Calculated properties

At the HSE06 ΔSCF level, a Hf atom (bonded to 5 O at 1.98 to 2.15 Å; 2.0 Å from the defect's centre; 0.2 Å into the amorphous SiO2 from the SiO2/HfO2 interface nearest the channel's upper face) at an O vacancy (charge 0; 1.5 Å into the amorphous HfO2 from the SiO2/HfO2 interface nearest the channel's upper face) in a stack of HfO<sub>2</sub>/SiO<sub>2</sub> (IL)/Si(110) (remark: atoms' shifts narrowly missed their lab check; one small model of the interface; a final state kept from drawing electrons into an empty level; the frozen core made Hf's shifts 21% too large in test molecules; includes this model's interface dipole) shows a core-level Hf 4f binding-energy shift (relative to the mean line inside the amorphous HfO2 without the defect) of -0.02 eV.
At the PBEsol level, the band of the rock of CH3 bonded to Si (the highest in wavenumber of 3 such; 3 modes per cell) at the reacting site before the step O-SiMe3* + ZnEt2 → O-ZnEt* + SiMe3Et (earlier: SiMe3(NMe2) binds at O-H and loses NMe2 as HNMe2) on α-cristobalite SiO2(101) with 4.9 single silanols per nm² (1.6 nm² cell) (remark: such values missed their lab check in r2SCAN+rVV10) shows a harmonic wavenumber (intensity-weighted mean) of 831 cm-1.
According to r2SCAN molecular dynamics, one impact of a neutral 50 eV Ar atom on rearranged form of amorphous Si3N4 with F and NH (incident at 55° from the normal, on a line that passes 0.90 Å from H 0.7 Å above the top and 0.89 Å from N at the top, slab at 0 K, at the moment of the greatest force on the projectile) (remark: one trajectory, not a mean; a learned potential made the glass) has a force on the projectile of 30.5 eV/Å, a distance from the projectile to the nearest N atom of 1.61 Å, a depth of the projectile (below the host's highest atom, negative above it) of -0.13 Å and a kinetic energy of the projectile of 30.42 eV.
At the PW6B95-D3(BJ)//ωB97X-D3(BJ) level, an intermediate of the gas-phase ligand exchange Nb((CH3)3CN)(N(CH3)2)3 + AlH(CH3)2 → NbH((CH3)3CN)(N(CH3)2)2 + Al(N(CH3)2)(CH3)2 (singlet, with both the old and the new bonds) (remark: not checked against measurements) shows an enthalpy at 298 K relative to the separated reactants of -154.4 kJ/mol.
At the r2SCAN molecular dynamics level, one impact of a neutral 50 eV Kr atom on bare monoclinic HfO2(-111) (incident along the normal, on a line that passes 0.80 Å from O 1.2 Å below the top and 1.59 Å from Hf 1.2 Å below the top, slab at 0 K) (remark: one trajectory, not a mean) shows a greatest depth of the Kr (below the host's highest atom, negative above it) of 2.62 Å, a closest approach of the projectile to any Hf atom of 1.82 Å, a closest approach of the projectile to any O atom of 1.72 Å, a greatest recoil energy of any of the slab's O atoms of 10.26 eV and a greatest recoil energy of any of the slab's Hf atoms of 7.61 eV.
According to PBEsol + non-self-consistent spin-orbit coupling on rescaled r2SCAN geometries, an unsupported (110) film with a thickness of 0.48 nm, made of ZrSi<sub>2</sub> (Cmcm) (8 atomic planes thick, silicon outermost on each side, initially 0.37 Å from the silicon plane beneath, conduction along [001] at 300 K) (remark: not checked against measurements; partly reconstructed from the ideal cut) has a ballistic conductance per width of 3.06 G₀/nm, a ballistic conductance per cross-sectional area of 0.501 ×10¹⁵ S/m², a ratio to the bulk's ballistic conductance per area of 1.33 and a ratio to the bulk's conductivity (at the same constant relaxation time) of 1.07.
According to binary-encounter-Bethe (BEB) theory on Hartree-Fock orbitals with an ωB97M-V threshold, gaseous MoCl5(NHMe2) (name: pentachloro(dimethylamine)molybdenum) (remark: not checked against measurements; its ionization threshold is unsure) has a total electron-impact ionization cross section at 10 eV of 0.0754 Å² and a total electron-impact ionization cross section at 12 eV of 0.277 Å².
According to r2SCAN+rVV10, a wurtzite-phase Zn<sub>0.67</sub>Mg<sub>0.33</sub>O (0001) layer between two grounded N-terminated VN (111) contacts (8 cation layers thick, ordered alloy with minority cations in zigzag chains, rock-salt VN strained to match the film, abrupt interfaces, single domain) (remark: this method missed its lab check; an electrode reconstructed; includes any change in the interface's bonding) has a change in the electron barrier on polarization switching (pointing away from the electrode minus toward it) of -0.49 eV and an effective screening length of -0.026 Å.
At the r2SCAN+rVV10//rev-vdW-DF2 level, IrCp(CO)2 adsorbed on Ir(111) precovered with 7.4 O per nm² (surface cell area 1.61 nm²) (remark: the same calculation in rev-vdW-DF2 missed its lab check on clean surfaces; an adsorbate's ring lies on the surface, and has nearly left its metal; it binds differently on the clean surface) shows a change in adsorption energy from the clean surface (positive if weaker) of 1.20 eV.
According to HSE06 on r2SCAN+rVV10 geometries, wurtzite GaN co-doped with Sr (12.5% of cation sites) and Zr (12.5% of cation sites) (σ = 0, Ga<sub>36</sub>Sr<sub>6</sub>Zr<sub>6</sub>N<sub>48</sub> SQS (one configuration), lowest path found for P reversal of 48 f.u., no constraint on the path) has a calculated band gap (at the transition state) of 2.14 eV.
According to HSE06, C_O + H near the interface of amorphous Al<sub>2</sub>O<sub>3</sub> on amorphous InGaZnO<sub>4</sub> (d<sub>int</sub> = 0.1 Å (in a-InGaZnO<sub>4</sub>, from interface #2)) (remark: one site in one model; its depth differs with its charge; this method missed its lab check) has an isotropic C-13 hyperfine coupling of the atom with the most spin (charge state +2) of 31.7 MHz.
According to r2SCAN molecular dynamics, one impact of a neutral 15 eV Ar atom on dimerized Si<sub>0.5</sub>Ge<sub>0.5</sub>(100) (2×1) with one Cl adsorbed on every dimer atom (incident at 0° to the surface normal, trajectory 0.53 Å from Cl (height 2.0 Å above the top) and 1.22 Å from a top-level Ge, 0 K slab, depth zero at the host's highest atom and increasing inward) (remark: one trajectory, not a mean) has a kinetic energy of the slab (at 60.1 fs) of 8.70 eV, a kinetic energy of the slab (at 74.8 fs) of 6.62 eV, a kinetic energy of the slab (at 92.8 fs) of 4.13 eV, a kinetic energy of the slab (at 107.8 fs) of 3.51 eV, a kinetic energy of the slab (at 137.8 fs) of 4.11 eV and a kinetic energy of the slab (at 152.8 fs) of 3.69 eV.
According to rev-vdW-DF2, an ordered monolayer of the phosphonic acid C18H39O3P (R-PO(OH)2 → RPO3H* + ½ H2, R = octadecyl) on bare Cu(110) (3.19 molecules per nm², 2 per cell) (remark: this kind of calculation missed its lab check) has a monolayer thickness (from the uncoated surface's top atom to the molecules', not counting H) of 16.2 Å.
According to binary-encounter-Bethe (BEB) theory on G0W0 levels//ωB97X-D3(BJ), gaseous B(OiPr)2 (name: diisopropoxoboron) (remark: not checked against measurements) has a total electron-impact ionization cross section at 8 eV of 0.0252 Å², a total electron-impact ionization cross section at 10 eV of 0.257 Å², a total electron-impact ionization cross section at 12 eV of 0.608 Å², a total electron-impact ionization cross section at 15 eV of 2.39 Å², a total electron-impact ionization cross section at 20 eV of 7.20 Å² and a total electron-impact ionization cross section at 30 eV of 14.6 Å².
According to HSE06, substitutional Mn on the Sn site (Mn<sub>Sn</sub>) in cassiterite (SnO<sub>2</sub>) (charge 0, spin 3/2, about D2h symmetry, nucleus: Sn with 6 O at 2.05 to 2.08 Å, 3.15 Å from the atom with the most spin, mean of 2 alike) (remark: the isotropic part lacks core polarization) has an isotropic ¹¹⁹Sn hyperfine coupling a of -97.6 MHz and an axial ¹¹⁹Sn hyperfine coupling b (A∥ = a + 2b) of -3.18 MHz.
At the r2SCAN+rVV10 level, the band of the up-and-down vibration of H bonded to three Rh (4 modes per cell) at the reacting site after the step SiH3* → SiH2* + H* (earlier: SiH4 dissociates at its bond to H) on clean (111) surface of rhodium (cell area 1.0 nm²) (remark: such values missed their lab check in r2SCAN+rVV10; two H had left the Si atom beforehand, which the equation doesn't show; the product may have lower forms) shows a harmonic wavenumber of the band's lowest mode of 1135 cm-1 and a harmonic wavenumber of the band's highest mode of 1179 cm-1.
According to r2SCAN+rVV10, a C atom (in a molecule with no bond to the surface; bonded to H, 2 C and Co; one of 5 alike) of intact adsorbed CoCp(CO)2 on α-Al<sub>2</sub>O<sub>3</sub> (0001) (hydroxylated, bridging OH: 15.3 nm⁻²) (adsorbed at an areal density of 0.73/nm²) has a bond length C-H of 1.08 Å, a bond length C-C of 1.42 Å, a bond length C-Co of 2.09 Å and a height above the adsorbate-free surface's top heavy atom of 5.0 Å.
According to r2SCAN on HSE06 geometries, the Ge-Sc pair (Ge<sub>Zr</sub>–Sc<sub>Zr</sub>) in m-ZrO<sub>2</sub> (charge 0, spin 1/2, about C1 symmetry, nucleus: Zr with 7 O at 2.08 to 2.22 Å, 3.17 Å from the atom with the most spin) (remark: a lower, rearranged state exists) has a quadrupole coupling eQVzz/h of ⁹¹Zr of -24.9 MHz and a net spin on the atom (in its Voronoi cell) of -0.005 electrons.
According to DD-r2SCAN, the Ca-vacancy pair (Ca<sub>Al</sub>–V<sub>Al</sub>) in AlN (total spin moment of 1 μB in the +1 charge state and 0 μB in the 0 charge state) (remark: the same atoms are lower as another defect; other motions may carry the capture; the carrier moves to other atoms on the way, and a lower barrier may exist; such barriers missed their lab check, and real ones can be far lower) has a Marcus capture barrier (hole capture at charge 0) of 0.36 eV.
According to rev-vdW-DF2, PF3 adsorbed on Al/Rh-terminated RhAl(110) precovered with 7.9 P per nm² (1.01 nm² cell) (remark: the layer has a lower arrangement that the search missed; the search may have missed a lower arrangement of the layer) has a net Bader charge on the adsorbate of -0.09 e, a work function change on adsorption of 0.25 eV and a highest harmonic wavenumber of the adsorbate of 807 cm-1.
At the PBEsol level, W randomly substituted for Mo in Mo (Im-3m) (N<sub>defects</sub>/N<sub>sites</sub> = 25.0/100) shows a typical distance from W to the nearest W of 2.71 Å, a typical distance from W to the nearest Mo of 2.71 Å and a typical distance from Mo to the nearest Mo of 2.70 Å.
According to HSE06, the Sb-Te pair (Sb<sub>Si</sub>–Te<sub>Si</sub>) in Si (charge 0, spin 1/2, about C3v symmetry, nucleus: Si with 4 Si at 2.36 Å, 4.48 Å from the atom with the most spin, mean of 3 alike) (remark: the cell is far too small for this state; the isotropic part lacks core polarization) has an isotropic ²⁹Si hyperfine coupling a of -15.0 MHz and an axial ²⁹Si hyperfine coupling b (A∥ = a + 2b) of -0.14 MHz.
According to r2SCAN, an O atom (bonded to 4 In at 2.08 to 2.24 Å) in non-crystalline In-Ga oxide of metal composition In:Ga = 2:1 (pristine structure from quench run 3) (remark: such values missed their lab check; a learned potential made the glass) has a quadrupole coupling C_Q of ¹⁷O of 2.33 MHz and a field-gradient asymmetry η of 0.28.
At the r2SCAN level, an O atom (bonded to 4 In at 2.14 to 2.31 Å) in non-crystalline In-Ga oxide of metal composition In:Ga = 3:1 (pristine structure from quench run 6) (remark: such values missed their lab check; a learned potential made the glass) shows a quadrupole coupling C_Q of ¹⁷O of -3.04 MHz and a field-gradient asymmetry η of 0.45.
At the rev-vdW-DF2 level, surface SiH<sub>3</sub>N(CH<sub>3</sub>)<sub>2</sub> splitting into N(CH<sub>3</sub>)<sub>2</sub> and SiH<sub>3</sub>, all adsorbed, on Ni/Si-terminated NiSi(111) precovered with 2.6 PF<sub>3</sub> per nm² (surface cell area 1.16 nm²) (remark: the saddle has no imaginary mode on a rigid slab; the layer rearranges into a higher form than its reference, and a lower one may exist) shows a N-Si distance in the transition state (breaking bond) of 2.83 Å, a net Bader charge on the adsorbate in the transition state of -0.69 e and a zero-point correction to the forward barrier of -0.05 eV.
According to DD-PBE0 on HSE06 geometries, substitutional Mn on the Hf site (Mn<sub>Hf</sub>) in HfSiO<sub>4</sub> (I4<sub>1</sub>/amd) (charge +2, spin 5/2, about Cs symmetry, nucleus: O with 1 Si at 1.64 Å and 1 Hf at 2.15 Å, 2.83 Å from the atom with the most spin, mean of 2 alike) has an isotropic ¹⁷O hyperfine coupling a of -12.4 MHz, an axial ¹⁷O hyperfine coupling b (A∥ = a + 2b) of -20.9 MHz, a quadrupole coupling eQVzz/h of ¹⁷O of -10.2 MHz and a net spin on the atom (in its Voronoi cell) of 0.643 electrons.
At the HSE06 (partly with r2SCAN force constants) + T-matrix and Boltzmann transport level, substitutional Mn on the In site (Mn<sub>In</sub>) in ZnInGaO<sub>4</sub> (R3m) (ordered cell, q = +1, 3 unpaired spins, no phonon-electron scattering, n<sub>def</sub> = 1e20 cm⁻³, 300 K, BTE-RTA) (remark: the same calculation in r2SCAN missed its lab check on dopants that give free carriers; the defect's scattering is probably a little low; leaves out scattering by the defect's spin or reorientation; the change in the bonds probably reaches beyond the atoms calculated; the real, disordered material conducts heat much less well) shows a phonon frequency (below which 50% of the heat is carried) of 1.7 THz and a phonon mean free path (below which 50% of the heat is carried) of 180 nm.
At the r2SCAN level, an O atom (bonded to 3 In and 1 Zn; 3.80 Å from the defect) at an O vacancy with one H 3.0 Å away (charge -1; as H on metal; the missing O was bonded to 2 Ga and 1 Zn; the metals nearest to the vacant site are Zn at 1.8 Å, In at 2.0 Å, In at 2.5 Å, Ga at 3.3 Å and Ga at 3.5 Å) in amorphous multicomponent oxide with In, Ga and Zn cations in a mole ratio of 2:3:1 (remark: such values missed their lab check; a learned potential made the glass; metals trap two of the electrons, and in HSE06 such forms are almost never as stable as charge +1; includes a lasting rearrangement of the glass) shows a quadrupole coupling C_Q of ¹⁷O of 3.46 MHz and a field-gradient asymmetry η of 0.34.
According to ωB97X-D3(BJ), the gas-phase abstraction Ir(Me-amd)(CO)<sub>2</sub> + CH<sub>3</sub> → Ir(CH<sub>3</sub>NC(CH<sub>2</sub>)NCH<sub>3</sub>)(CO)<sub>2</sub> + CH<sub>4</sub> (Me-amd: N,N'-dimethylacetamidinate) has a Hirshfeld charge on the Ir in the first product of 0.07 e, a C-H distance (new bond in the second product) of 1.10 Å, a C-H Mayer bond order (new bond in the second product) of 1.00 and a Hirshfeld charge on the C in the second product of -0.17 e.
At the PBEsol level, Ti diffusion along the coincidence interface of Rh(111) with Ti-terminated TiN(111) (16:13 coincidence cell, rotation angle 13.9°, TiN strained by -0.4% and -0.4%) (remark: the same calculation in r2SCAN missed its lab check; an idealized interface; metastable, as the host can rebuild around the defect) shows a segregation energy from its most stable site in bulk Rh (negative if bound) of 0.11 eV.
According to r2SCAN, an O atom (bonded to 1 In and 2 Ga at 1.80 to 2.23 Å) in amorphous In-Ga oxide (In:Ga = 1:5) (defect-free, quenched sample 4) (remark: such values missed their lab check; a learned potential made the glass) has a quadrupole coupling C_Q of ¹⁷O of 5.08 MHz and a field-gradient asymmetry η of 0.63.
According to r2SCAN, the S-Si pair (S<sub>C</sub>–Si<sub>C</sub>) in 4H-SiC (4H polytype, charge +2, C1 symmetry, local vibrational mode: the 3rd highest of 3, mainly a stretch of Si-Si, in a phonon gap) has a share of the mode's kinetic energy (on the defect's Si) of 0.33, a share of the mode's kinetic energy (on a Si 2.15 Å from the defect's Si) of 0.27, a share of the mode's kinetic energy (on a Si 2.13 Å from the defect's Si) of 0.12 and an angle of the motion from the c axis (for the defect's Si) of 84 degrees.